Calculated properties

- TlInNpBr$_6$ in P4$_2$nm, #102: r2SCAN+U average Bader volume per Tl atom 34.1 Å^3, average Bader volume per In atom 32.1 Å^3, average Bader volume per Np atom 19.8 Å^3, average Bader volume per Br atom 42.3 Å^3
- As2LaO2YZn2 in P4mm, No. 99: r2SCAN meta-GGA average Bader volume per La atom 19.4 Å^3, average Bader volume per Y atom 14.3 Å^3, average Bader volume per Zn atom 14.0 Å^3, average Bader volume per As atom 28.4 Å^3, average Bader volume per O atom 13.3 Å^3
- PbNi$_2$F$_6$ in P$\bar{3}$1m, #162: r2SCAN+U average Bader volume per Pb atom 22.2 Å^3, average Bader volume per Ni atom 8.8 Å^3, average Bader volume per F atom 14.5 Å^3
- AgAl2 in P4/nmm: r2SCAN meta-GGA average Bader volume per Ag atom 18.7 Å^3, average Bader volume per Al atom 15.1 Å^3